DFT (r2SCAN) gives F-43m BAs with [Be_B] = 1.1×10²¹ cm⁻³ (3.12% of B sites) (periodic array of neutral dopants, at the undoped r2SCAN lattice, site symmetry -43m) (remark: not checked against measurements) a mean nearest-neighbor distance of Be of 2.131 Å, a displacement of Be from the lattice site of 0.00 Å and a mean nearest-neighbor distance of the replaced atom in the undoped host of 2.072 Å.
DFT (r2SCAN) gives zinc-blende SiC (3C, F-43m) with 3.12% Be substitution on the Si sublattice (1.5×10²¹ dopants/cm³) (periodic array of neutral dopants, at the undoped r2SCAN lattice, site symmetry 3m) (remark: not checked against measurements; another form is close in energy, and other methods may prefer it) a mean nearest-neighbor distance of Be of 1.936 Å, a shortest nearest-neighbor distance of Be of 1.836 Å, a longest nearest-neighbor distance of Be of 2.237 Å, a displacement of Be from the lattice site of 0.21 Å, a magnetic moment per dopant of 0.80 μB and a mean nearest-neighbor distance of the replaced atom in the undoped host of 1.887 Å.